First-principles data

* monoclinic Ta2PtSe7 (space group C2/m): r2SCAN+D4 computed difference between the minimum direct gap and the fundamental band gap of the freestanding monolayer 0.01 eV, IP of the freestanding monolayer 5.24 eV, vacuum potential step across an isolated monolayer 0.00 eV, computed ΔEg (free-standing 1L − bulk) 0.05 eV, isolated-layer net areal moment density m/A 0 μB per nm²
* As2Te2S (space group R-3m), orbitals: As S Te: r2SCAN+D3 computed difference between the minimum direct gap and the fundamental band gap of the freestanding monolayer 0.07 eV, IP of the freestanding monolayer 5.03 eV, vacuum potential step across an isolated monolayer 0.00 eV, computed ΔEg (free-standing 1L − bulk) 0.33 eV, isolated-layer net areal moment density m/A 0 μB per nm²